When a Si dangling bond (backed by three C) near the interface of SiO2 on the polar faces of 4H-SiC (model 3) (0.6 Å into the 4H-SiC from interface 1, the Si face, (0001), of 4H-SiC against SiO2, total charge 0, reaction: Si• + H2O → Si-OH + H) is calculated with r2SCAN meta-GGA (remark: one path at one site in one model; the released atom ends up bonded, not free; not checked against measurements), the energy of the initial state relative to the neutral dangling bond alone and H2O in the gas is -0.22 eV and the energy of the final state relative to the neutral dangling bond alone and H2O in the gas is -2.62 eV.